Within Boltzmann equation in r2SCAN, with P's mass set to 9, ZnGeAsP (I2_12_12_1, #24) (temperature: 300, mass of: P, mass: 9.0) is found to have a share of κ_lat due to interband phonon tunnelling at room temperature (r2SCAN, Boltzmann equation, mass substitution on one element) of 0.00 %, a four-phonon contribution to the total scattering rate of heat-carrying phonons at room temperature with one element's mass modified (BTE, r2SCAN) of 7.0 %, a κ-weighted median phonon MFP at room temperature with mass substitution on one element (Boltzmann transport, r2SCAN meta-GGA) of 289.9 nm, a κ_L along a at room temperature (BTE, r2SCAN, one element's mass modified) of 22.26 W/mK, a phonon thermal conductivity along the b axis at room temperature from r²SCAN Boltzmann transport calculations with the mass of one atomic species modified of 23.38 W/mK and a lattice thermal conductivity along the c axis at room temperature (BTE, r2SCAN, one element's mass modified) of 21.81 W/mK.

Within r²SCAN, the (130) facet of Hf3InN (Cmcm, #63) is found to have a γ_surf of 1.75 J/m2.

Ba8In2Ga (C2/m, #12) was studied in GGA-PBEsol, where its formation energy from the elements equals -0.27 eV/atom.

Within GGA-PBEsol, HfZnGa (P-6m2, #187) is found to have an atomic volume of 16.3 Å3/atom.

Mg2NiNb2O8 (C2/c) was studied in r²SCAN, where its lowest zone-center optical mode frequency found in either magnetic configuration equals 108 cm⁻¹ and its Γ-point spin-phonon shift equals 0 cm⁻¹.

Within r2SCAN+rVV10, TlGaTe2 (I4/mcm) is found to have a shear elastic modulus of 17 GPa and a modulus of elasticity of 43 GPa.

Within r²SCAN, AgMg2AlTe4 (Pmn21) is found to have a D_calc of 4.46 g/cc and a crystal binding energy relative to isolated atoms of 3.11 eV/atom.

The (110) facet of Ta4SiB (P4/mcc, #124) was studied in r²SCAN, where its γ_surf equals 3.42 J/m2.

Rh7Sn3H2 (Cmmm) was studied in Meep, on r2SCAN, where its polarization extinction ratio (PER) of the wire grid at 193 nm equals 24.2 dB and its wire-grid transmittance T at λ = 193 nm equals 28 %.

Y5AgTe4 (I4/m) was studied in Boltzmann equation in r2SCAN, where its coherence fraction κ_C/(κ_P + κ_C) at room temperature from r2SCAN BTE calculations equals 3.40 % and its mean relative phonon linewidth at room temperature (BTE, r2SCAN) equals 0.88 %.

Within HSE, ZrV2O6 (Cm) is found to have a theoretical VBM–CBM gap of 1.94 eV.

Within DD-RSH-CAM with spin-orbit coupling, TiGeO4 (I41md) is found to have a theoretical VBM–CBM gap of 4.16 eV.